Calculated properties

Task: estimate the BEEF-vdW on rev-vdW-DF2 geometries result for an ordered monolayer of the amine C4H11N (R-NH2 → RNH2*, R = butyl) on pristine (-111) facet of monoclinic-phase ZrO2 (molecular coverage 2.25 nm⁻², 1 per periodic cell) (remark: this kind of calculation missed its lab check; such changes were mostly too negative).
Answer: change in work function after coating, taken as the vacuum-level step with band bending neglected -1.32 eV

Task: estimate the r²SCAN result for a substitutional As impurity at the O site (As_O) in ZnInGaO4 (indium gallium zinc oxide) (R3m) (3a site, nearest neighbours 1 Ga + 3 Zn, d_avg = 1.98 Å) (remark: this charge state isn't settled).
Answer: Bader charge on As for defect charge state q = +5 1.77 e, Bader charge on As for defect charge state q = 0 -0.65 e and Bader charge on As for defect charge state q = -1 -0.94 e

Task: estimate the r²SCAN with spin–orbit coupling + Boltzmann transport with a constant mean free path result for LaPd5 (P6/mmm) (r2SCAN structure) (remark: the same calculation in r2SCAN missed its lab check).
Answer: nH(295 K) from the magnitude of the mean Hall coefficient 2.39 ×10²² cm⁻³ and μH(295 K) per nm of mean free path 2.15 cm² V⁻¹ s⁻¹

Q: What does HSE give for a complex of a substitutional B impurity at the Si site and a substitutional C impurity at the Si site (B_Si–C_Si) in quartz (silica) (P3_221) (lowest-energy structure taken separately for each charge) (remark: not checked against measurements)?
A: The relaxation volume of the defect with charge 0 is -9.8 Å3.

Q: What does PBEsol + Boltzmann transport with a constant mean free path give for tetragonal palladium oxide (r2SCAN-relaxed structure) (remark: not checked against measurements; it has a gap, or nearly one, in some functional, so may be no metal)?
A: The orbital contribution to the transverse MR ratio (3-axis avg., B·λ = 100 T·nm) is 3.4 %, the orbital contribution to the transverse MR ratio (3-axis avg., B·λ = 1000 T·nm) is 98 %, the three-axis-averaged longitudinal orbital magnetoresistance at Bλ = 100 T·nm is 1.3 % and the three-axis-averaged longitudinal orbital magnetoresistance at Bλ = 1000 T·nm is 21 %.

Task: estimate the DD-PBE0 on HSE06 geometries result for the C self-interstitial (C_i) in 3C-silicon carbide (F-43m) (3C polytype, charge +1, spin 1/2, about D2 symmetry, nucleus: Si with 4 C at 1.88 to 1.90 Å, 3.49 Å from the atom with the most spin, mean of 4 alike).
Answer: ∫(ρ↑ − ρ↓) dV over the atom's Voronoi cell 0.001 electrons

Q: What does transition-state theory on optB88-vdW//r²SCAN+rVV10 give for the reaction N-H* + Mo(NtBu)2(NMe2)2 → N-Mo(NtBu)2(NMe2)* + HNMe2 (Mo(NtBu)2(NMe2)2 = bis(tert-butylimido)bis(dimethylamido)molybdenum) at a full inhibitor layer of acetylacetone (enol) (bound by Hacac + NH2* → C5H7O2* + NH3; 3.4 per nm²) on amorphous Si3N4 with 4.3 NH2 and 4.3 NH per 100 Å² of surface (A = 1.16 nm², P = 10 Pa) (remark: not checked against measurements; crowded by its periodic images; from a constrained structure, not a true saddle; its edge-sharing tetrahedra may be unusually reactive; one patch of a glass that a learned potential made; the final products' energy is unknown; the slab has a lower form; with estimated vibrations)?
A: The log10 of the site-normalised net rate (s⁻¹) at 150 °C, parallel reactions not considered is -81.4, the log10 of the site-normalised net rate (s⁻¹) at 250 °C, parallel reactions not considered is -66.8 and the log10 of the site-normalised net rate (s⁻¹) at 350 °C, parallel reactions not considered is -56.9.

Task: estimate the rev-vdW-DF2//r²SCAN+rVV10 result for the reaction C4H12NSi* + H2O → C4H13NOSi + H* at a full inhibitor layer of bis(dimethylamino)dimethylsilane (bound by SiMe2(NMe2)2 → SiC4H12N* + C2H6N*; 1.3 per nm²) on bare tungsten(110) (1.48 nm² periodic slab model) (remark: r2SCAN+rVV10 missed its lab check on layers' densities and losses).
Answer: energy barrier with respect to the adsorbed state 0.23 eV, transition-state energy referenced to the reactants at infinite separation 0.04 eV, maximum activation energy from any minimum along the reaction path 0.64 eV, final-state energy with products adsorbed, relative to reactants at infinite separation -0.81 eV, ΔE_rxn (separated reactants → separated products) 0.45 eV and product desorption energy 1.26 eV

Task: estimate the GGA-PBEsol result for 6-atom Cu cluster on the clean buckled-dimer Ge(100)-p(2×2) surface (lowest-energy structure found, unreacted with the surface) (remark: the same calculation in r2SCAN+rVV10 missed its lab check; an atom lies within the surface; may include a change of the surface itself; includes the cost of raising sunken adatoms to the surface).
Answer: reaction energy for cluster(N) → cluster(N−1) + isolated adatom, all adsorbed 0.45 eV

Q: What does r²SCAN give for iron on the molybdenum sublattice at the γus configuration for (110) slip by 1/2[1-11] in Mo (molybdenum) (Im-3m) (remark: not checked against measurements)?
A: The segregation energy at the site closest to the fault plane (negative = bound) is -0.393 eV and the change in fault energy per 1% of sites, estimated for a dilute random solid solution is -18.3 mJ/m².

Task: estimate the r²SCAN result for an O atom (bonded to 2 In and 2 Zn; 3.03 Å from the defect) at an O vacancy (charge +2; the missing O was bonded to 4 In; nearest metals In at 2.3 Å, In at 2.5 Å, In at 2.6 Å, In at 2.7 Å and Zn at 3.2 Å) in amorphous In-Zn oxide (In:Zn = 5:1) (remark: such values missed their lab check; a learned potential made the glass; the sign means little, as η is near 1).
Answer: oxygen-17 quadrupolar coupling C_Q 2.13 MHz and quadrupolar asymmetry 0.97

Task: estimate the dielectric-dependent range-separated hybrid r²SCAN result for Pd_Mo point defect in suspended monolayer 2H-MoTe2.
Answer: thermodynamically stable charge state with the Fermi level at mid-gap 0.00 e, highest stable charge state 1 e and q_min (stable charge states) -1 e

Task: estimate the r²SCAN result for Sn at the (10-12)[1-210] symmetric tilt grain boundary in hcp Ru (one solute atom per 0.69 nm²) (remark: only its sign was checked against measurements).
Answer: Rice-Wang change in work of separation per solute atom, solute left in its as-cleaved position (negative if embrittling) -0.95 eV and ΔW_sep (solute at its as-cleaved surface site) -0.22 J m⁻²

Q: What does r²SCAN+rVV10 give for antipolar orthorhombic (Pbca) Hf0.5Zr0.5O2 with Gd on 6.25% of the cation sites and compensating vacancies on 1.56% of the O sites (clamped to the polar phase's (111) plane at +2% biaxial strain, in its own lowest orientation, one quasi-random Hf15Zr15Gd2O63 cell) (remark: not checked against measurements)?
A: The relative energy with respect to the ferroelectric Pca2_1 film is -9.6 meV per formula unit.

Task: estimate the r²SCAN on r²SCAN+rVV10 geometries result for a surface Al atom (bonded to 3 N, and to Cl of the adsorbate; level with the adsorbate-free surface's top heavy atom; Al-N 1.85 to 1.91 Å, Al-adsorbate Cl 2.34 Å; one of 2 alike) beside reacted AlCl3 (split into AlCl2 (on Al and N) and Cl (on Al)) on pristine AlN (10-10) facet (coverage = 1.08/nm2) (remark: other products may be lower).
Answer: ground-state partial charge on Al from Bader analysis 2.40 e, final-state Bader charge of Al, including the core-hole charge 2.57 e and spread of initial-state Al 2p3/2 binding-energy shifts over like sites (maximum minus minimum) 0.17 eV

Task: estimate the r²SCAN+rVV10//rev-vdW-DF2 result for CF3C(O)2CHC(CF3)O adsorbed on Ir(211) (remark: the same calculation in rev-vdW-DF2 missed its lab check).
Answer: reaction energy of formation from gaseous H2O, CH4, HF and H2 8.82 eV

Q: What does ωB97M-V//ωB97X-D3(BJ) give for the gas-phase ion-pair formation e⁻ + Ru(CO)3(PF3) → Ru(CO)3⁺ + PF3⁻ + e⁻ (remark: not checked against measurements)?
A: The thermochemical threshold Eth(0 K) is 9.21 eV.

Task: estimate the r²SCAN ΔSCF result for an O atom (bonded to 1 W at 2.02 Å and 2 Hf at 2.11 to 2.32 Å; 1.7 Å into the orthorhombic Hf0.5Zr0.5O2 from the electrode's outer plane that the polarization points away from) in a stack of orthorhombic-phase Hf0.5Zr0.5O2 layer contacted on both sides by W(001), with oxygen added at 6.0 atoms nm⁻² (remark: atoms' shifts narrowly missed their lab check; one small model of the interface; the stack has a lower, rebuilt form; the shift's zero is unsure by a few tenths of an eV).
Answer: O 1s core-level shift relative to the mean binding energy in orthorhombic Hf0.5Zr0.5O2 3 to 5.5 Å from the metal -0.68 eV

Task: estimate the B2GP-PLYP-D3(BJ)//ωB97X-D3(BJ) result for the gas-phase dissociative electron attachment e⁻ + SiMe2I → SiMeI⁻ + CH3 (remark: not checked against measurements).
Answer: thermochemical threshold Eth(0 K) 1.25 eV

Task: estimate the CCSD(T)//PBE0-D3(BJ) result for the gas-phase reaction GeCl2(NCMe) → GeCl2 + MeCN (NCMe: acetonitrile) (remark: not checked against measurements).
Answer: BDE_298 39.1 kJ/mol

Task: estimate the HSE result for an O vacancy near the interface of SiO2 on Si3N4 (2.6 Å into the amorphous SiO2 from interface 2, at a site bonded to 2 Si) (remark: one site in one model; a metastable level; this method missed its lab check; includes rebonding).
Answer: vertical transition level relative to the a-Si3N4 valence band maximum, q = +1 → 0 4.14 eV, energy gained by relaxing the defect in charge state 0 from the geometry of charge state +1 4.02 eV and ΔQ (+1/0) 10.0 amu^½ Å

Q: What does HSE give for a substitutional W impurity at the B site (W_B) in cubic boron phosphide (charge state +1, 2 unpaired electrons) (remark: from a small supercell, whose images affect the defect strongly)?
A: The nearest-neighbor W–P distance (4 P atoms) is 2.26 angstrom and the harmonic tungsten–phosphorus stretch constant for the 4 closest phosphorus atoms is 19.7 eV/Å².

Q: What does r²SCAN+rVV10 on r²SCAN geometries give for a-SiO2 (1 OH : 6 Si) with a single Al interstitial (q = +1, midgap Fermi level, mean over the most stable site in each supercell) (remark: not checked against measurements; the glass is a bond-switching model; the glass settled further in some cells)?
A: The formation energy with μ_Al = E(bulk Al) is -1.53 eV and the solution energy with a gas-phase Al atom as reference is -5.27 eV.

Task: estimate the r²SCAN result for a substitutional S impurity at the O site (S_O) in bixbyite indium oxide (Ia-3) (total magnetic moment 1 μB for q = +1 and 0 μB for q = 0) (remark: one charge is never the lowest (negative U); such barriers missed their lab check, and real ones can be far lower).
Answer: classical barrier for electron capture at charge state +1 (configuration-coordinate diagram) 0.01 eV

Q: What does HSE06 ΔSCF on r²SCAN geometries give for a complex of a substitutional Se dopant and a substitutional Zn dopant (Se_Si–Zn_Si) in Si (silicon) (charge 0, atom: Zn with 3 Si at 2.33 Å and 1 Se at 2.63 Å, part of the defect) (remark: such values missed their lab check, which had only other elements; one k-point can split like atoms by about 0.3 eV)?
A: The ΔEB(Zn 2p) relative to Zn_Si (q = -2) is 1.05 eV.

Task: estimate the rev-vdW-DF2//r²SCAN+rVV10 result for trimethyl(pyrrolidino)silane adsorbed on hydroxylated anatase TiO2(001), with 4.7 terminal OH per nm² (coverage 0.78 per nm², reacted: SiC7H18N (with H from the surface, unbound)) (remark: not checked against measurements; the real surface's reconstruction is left out; other products may be lower).
Answer: E_ads for reactive adsorption from the gas phase (negative if exothermic) -1.39 eV

Q: What does r²SCAN+rVV10 on r²SCAN geometries give for the recoil ejection of HfF from the surface of fluorinated monoclinic HfO2(001), with 7.6 bridging F per nm² (kick along the outward normal to the group HfF as a whole with ligands that it shared with its neighbours, which has 4 Hf-O, 1 Hf-F and 1 F-Hf bonds to the surface and whose Hf lies 1.13 Å below the highest atom, 1.06 nm² cell at 0 K) (remark: not checked against measurements)?
A: The unrelaxed removal energy of neutral HfF (all atoms fixed) is 21.08 eV.

Q: What does r²SCAN+rVV10 give for the reaction B-O + NH3 → B-NH2 + H-O of one molecule with one B-O bond in borophosphosilicate glass with a 3:2:14 molar ratio of boron to phosphorus to silicon (model composition Si28B6P4O75) (at one 1.36 Å bond selected for low product energy, attacked B coordinated by 3 O, leaving O by 1 B and 1 Si, B–O–Si angle 149°) (remark: this method missed its lab check on reaction energies; the glass is a bond-switching model; other bonds change too)?
A: The reaction Gibbs energy at 25 °C and 1 bar partial pressure of each gas is -0.23 eV, the reaction Gibbs energy at 400 °C and 1 bar partial pressure of each gas is 0.34 eV and the reaction Gibbs energy at 900 °C and 1 bar partial pressure of each gas is 1.05 eV.

Q: What does PBE0-D3(BJ) give for gaseous AlClF2?
A: The Al-Cl coordination bond length, from central Al to ligand Cl is 2.06 angstrom, the Al-F coordination bond length, from central Al to ligand F is 1.631 angstrom, the IAO charge on the central Al is 1.56 e and the Bader charge of the central Al atom is 2.52 e.

Task: estimate the B2GP-PLYP-D3(BJ)//ωB97X-D3(BJ) result for gaseous OsO3F2 (name: difluorotrioxoosmium) (remark: not checked against measurements; the double hybrid and the other functionals disagree; spin-contaminated).
Answer: adiabatic ionisation energy 13.18 eV and negative-ion vertical detachment energy 3.12 eV

Q: What does r²SCAN+rVV10 on rescaled rev-vdW-DF2 geometries give for P in place of one Ti atom 5.1 Å below the Si/Ti-terminated TiSi(210) surface (axes b < c < a, P relaxes off the site) (remark: the same calculation in rev-vdW-DF2 missed its lab check on pure metals)?
A: The formation energy of substitutional P at the Ti site relative to PH3(g) − 3/2 H2(g) and Ti(s) is 3.72 eV.

Task: estimate the r²SCAN-D4//ωB97X-D3(BJ) result for the gas-phase dissociation SiEt(NMe2)3 → SiEt(NMe2)2 + NMe2 (remark: not checked against measurements).
Answer: dissociation energy at 0 K 3.76 eV